I4/mmm Ba2ZrS4(001) on Fm-3m PbSe(100)
functional: r²SCAN+rVV10 with HSE06 band edges
remark: this method missed its lab check
conduction band offset (film relative to the substrate): 0.22 eV

Ba4 Ca1 Mg3 (Pmmm, orthorhombic)
functional: r2SCAN
Ba 5d contribution to N(EF) in states per eV per Ba atom: 0.97
Ca 3d contribution to N(EF) in states per eV per Ca atom: 0.42

Bi1 Ca3 Na2 O6 (C2/m, monoclinic)
functional: r2SCAN
number of electrons in occupied 6s states per Bi atom: 1.5
bismuth 6s band centre (filled states only, valence band top at zero): -9.10 eV
number of electrons in occupied 6p states per Bi atom: 1.4
bismuth 6p band centre (filled states only, valence band top at zero): -4.11 eV
number of electrons in occupied 2p states per O atom: 5.2
oxygen 2p band centre (filled states only, valence band top at zero): -2.34 eV

Hf2 Ir1 Ti3 (P6_3/mmc, hexagonal)
functional: r2SCAN
electric field gradient Vzz at Hf: -0.99 ×10²¹ V/m²
magnitude of e²qQ/h at the Hf site: 80.4 MHz
highest Hf NQR frequency: 17.2 MHz

NZP-type CsHf2(PO4)3
functional: r2SCAN
Fröhlich polaron constant α of conduction electrons: 4.97
polaron binding energy E_pol (electron): 362 meV

Ca1 Ir1 Si3 (I4mm, tetragonal)
functional: r2SCAN
electric field gradient Vzz at Ir: -8.25 ×10²¹ V/m²
EFG asymmetry parameter η at the Ir site: 0.00

La6 O12 W1 (R-3, rhombohedral), native W interstitial (W_i)
functional: r²SCAN with HSE06 band edges
remark: further charges may be stable
luminescence band width at 300 K for capture of a hole by the defect with charge +5: 0.64 eV

ordered Mg0.5Cd0.5Te (Cm, monoclinic)
functional: r²SCAN+rVV10 and r²SCAN
hole polaron effective mass: 0.84 m_e

Na6 O6 Os1 (R-3, rhombohedral), Mössbauer signal from 189Os nuclei
functional: r2SCAN
nuclear quadrupole coupling constant of osmium: -15.04 mm/s
electric field gradient Vzz at Os: -21.1 ×10²¹ V/m²
EFG asymmetry parameter η at the Os site: 0.06

amorphous Ca0.8Si0.2O1.2 on Si
functional: r2SCAN
remark: a learned potential made the glass; this method failed its lab check
density ρ of the insulating film: 2.894 g cm⁻³
high-frequency dielectric constant of the insulator: 2.987

CuInTe2(001) [I-42d] with an As2O5(100) [P2_12_12_1] overlayer
functional: r²SCAN+rVV10
shortest nearest-neighbor distance across the interface: 2.13 angstrom

Hf7 P4 (C2/m, monoclinic)
functional: r2SCAN
DOS at EF with SOC: 0.45 per eV per atom

ScSi/F-terminated diamond(110) stack
functional: r²SCAN with HSE06 band edges
remark: this method failed its lab check
n-SBH: 2.02 eV
p-SBH: 3.28 eV

Cu1 Mg1 O4 V1 (Cmcm, orthorhombic), Fe-for-Mg substitution (Fe_Mg), in the growth regime where the defect forms most readily
functional: r²SCAN with HSE06 band edges
formation energy for EF in the middle of the band gap: 0.55 eV

Ba2BiSbO6(01-12) [R-3]/PbS(100) [Fm-3m] interface
functional: r²SCAN+rVV10 with HSE06 band edges
valence band offset (film relative to the substrate): -1.17 eV
conduction band offset (film relative to the substrate): 1.12 eV

La2Ir3AuSn4 (P-4m2)
functional: r2SCAN
magnitude of e²qQ/h at the Au site: 85.0 MHz
highest Au NQR frequency: 42.5 MHz

Br6 Hg1 K2 Zn2 (P-1, triclinic)
functional: r²SCAN+rVV10
electric field gradient Vzz at Hg: -7.37 ×10²¹ V/m²
EFG asymmetry parameter η at the Hg site: 0.81

La2CoAgGa (P21/m)
functional: r²SCAN with spin–orbit coupling
orbital contribution to the Co magnetic moment with spins oriented along [1 0 0.19]: 0.075 μ_B
Co orbital magnetic moment (spin quantization axis along [104]): 0.065 μ_B

B2 CoGa (Pm-3m)
functional: r2SCAN
CIE 1976 a* coordinate: -1
b*: 4
C*ab: 5

Hf2 Mn1 V3 (R-3m, rhombohedral)
functional: r2SCAN
spin-wave stiffness constant D: 2070 meV Å²
micromagnetic exchange stiffness: 14 pJ/m

Au1 Si3 Y1 (P2/m, monoclinic), Mössbauer signal from 197Au nuclei
functional: r2SCAN
Au quadrupole splitting: -1.89 mm/s
electric field gradient Vzz at Au: -17.8 ×10²¹ V/m²
EFG asymmetry parameter η at the Au site: 0.09

beta-Li3TaO4, C-for-O substitution (CO), 8f (0.17, 0.38, 0.86)
functional: r²SCAN with HSE06 band edges
zero-phonon transition energy for hole capture by the q = -2 defect: 3.43 eV
lattice relaxation energy for hole capture by the -2 charge state: 1.16 eV
avg. phonon energy (h⁺ capture at q = -2): 70 meV
Huang–Rhys factor S (lower bound, hole capture, q = -2): 16.5
classical energy barrier for hole capture by multiphonon emission at charge -2: 1.11 eV
free-to-bound emission peak (radiative hole capture, initial q = -2): 2.27 eV

Rb2TbYO4 (P-3m1), Gd on Tb's site, in the growth that favours it most
functional: r²SCAN with HSE06 band edges
defect formation energy at the valence band maximum (q = 0): 0.01 eV

Co2 Ga3 Ir1 (P4/mmm, tetragonal), Mössbauer signal from 193Ir nuclei
functional: r2SCAN
Ir quadrupole splitting: 0.14 mm/s